{"formula": "H-free amorphous silicon oxycarbide with 9 at.% C (Si42C10O64 model)", "case": "one CH4 molecule, transition state, bottleneck of one cell, ring atoms: 12 Si, 1 C and 11 O, center to nearest atom of unperturbed glass: 2.7 Å, shortest contact: 2.16 Å for H–O", "xc": "r2SCAN+rVV10", "remark": "the glass is a bond-switching model", "maximum guest harmonic frequency in the frozen-host approximation [cm⁻¹]": 3230, "2nd highest harmonic frequency of the guest (host atoms fixed) [cm⁻¹]": 3150, "3rd highest guest harmonic frequency in the frozen-host approximation [cm⁻¹]": 3130, "4th highest harmonic vibrational wavenumber of the guest in the rigid glass [cm⁻¹]": 3030, "5th highest harmonic vibrational wavenumber of the guest in the rigid glass [cm⁻¹]": 1560, "6th highest harmonic vibrational wavenumber of the guest in the rigid glass [cm⁻¹]": 1550}
{"formula": "isolated Ni adatom on W(110)", "xc": "r2SCAN+rVV10", "remark": "this method missed its lab check on metal adatoms", "adatom binding energy relative to the free atom (negative = bound) [eV]": -4.768}